formula  space group  theory  θD from elastic constants [K]
TaZnGaGe  I-4m2, tetragonal  HISS  388.1
Ba2SrIn  P4/mmm, tetragonal  DFT (PBEsol)  137.0
WRu2Ni  I4/mmm, tetragonal  DFT (PBEsol)  439.8
MgBiSe2Br  C2/m, monoclinic  DFT (PBEsol)  206.1